{"formula": "monoclinic GeHf3O8", "sg": "C2", "case": "+3.38% shear strain between [001] and [010]", "xc": "DFT (PBEsol)", "energy difference ΔE with respect to the unstrained lattice [meV/atom]": 1.895, "shear stress [GPa]": 0.670}
{"formula": "orthorhombic In2AuGaP4", "sg": "Pmm2", "case": "+2.4% biaxial strain in the (100) plane, other dimensions held", "xc": "PET-MAD-S 1.6 (machine-learned potential)", "energy difference ΔE with respect to the unstrained lattice [meV/atom]": 13.35, "direction-averaged in-plane stress σip (positive for tension) [GPa]": 3.642}
{"formula": "HfZrO4", "sg": "P-4m2", "case": "+2% biaxial strain in the (001) plane, other dimensions held", "xc": "DFT (PBEsol)", "energy difference ΔE with respect to the unstrained lattice [meV/atom]": 15.53, "direction-averaged in-plane stress σip (positive for tension) [GPa]": 11.40}
{"formula": "Ge7Si", "sg": "P3m1", "case": "+3% biaxial strain in the (0001) plane", "xc": "DFT (PBE)", "energy difference ΔE with respect to the unstrained lattice [meV/atom]": 18.31, "direction-averaged in-plane stress σip (positive for tension) [GPa]": 4.032}
{"formula": "tetragonal Ti3W2Al11", "sg": "P4mm", "case": "-2.4% uniaxial strain along [110]", "xc": "EAM (force field)", "energy difference ΔE with respect to the unstrained lattice [meV/atom]": 3.194, "uniaxial stress (+ tensile, − compressive) [GPa]": -2.645}
{"formula": "tetragonal AgCuIn2Se2S2", "sg": "P-4", "case": "-0.8% biaxial strain in the (100) plane", "xc": "PET-MAD-S 1.6 (machine-learned potential)", "energy difference ΔE with respect to the unstrained lattice [meV/atom]": 0.354, "direction-averaged in-plane stress σip (positive for tension) [GPa]": -0.333}
{"formula": "monoclinic TaWSe4", "sg": "C2/m", "case": "+3% biaxial strain in the (100) plane, other dimensions held", "xc": "optB88-vdW", "energy difference ΔE with respect to the unstrained lattice [meV/atom]": 24.06, "direction-averaged in-plane stress σip (positive for tension) [GPa]": 5.551}
{"formula": "rhombohedral Ce2SrPbO6", "sg": "R3", "case": "-3% biaxial strain in the (11-20) plane", "xc": "MACE-MPA-0 (machine-learned potential)", "energy difference ΔE with respect to the unstrained lattice [meV/atom]": 12.51, "direction-averaged in-plane stress σip (positive for tension) [GPa]": -4.153}
{"formula": "LiAgSe", "sg": "P4/nmm", "case": "-2% biaxial strain in the (001) plane", "xc": "DFT (PBE)", "energy difference ΔE with respect to the unstrained lattice [meV/atom]": 3.823, "direction-averaged in-plane stress σip (positive for tension) [GPa]": -1.712}
{"formula": "MnFeNi", "sg": "I4mm", "case": "+2.25% uniaxial strain along [001], other dimensions held", "xc": "PET-OMat-S (machine-learned potential)", "remark": "not the ground state", "energy difference ΔE with respect to the unstrained lattice [meV/atom]": 3.258, "uniaxial stress (+ tensile, − compressive) [GPa]": 4.515}
{"formula": "orthorhombic perovskite magnesium metagermanate", "case": "-3% uniaxial strain along [001]", "xc": "MACE-MPA-0 (machine-learned potential)", "energy difference ΔE with respect to the unstrained lattice [meV/atom]": 8.060, "uniaxial stress (+ tensile, − compressive) [GPa]": -9.037}
{"formula": "SnGeSi4", "sg": "Imm2", "case": "-0.75% biaxial strain in the (001) plane", "xc": "PET-OMat-S (machine-learned potential)", "energy difference ΔE with respect to the unstrained lattice [meV/atom]": 1.037, "direction-averaged in-plane stress σip (positive for tension) [GPa]": -0.958}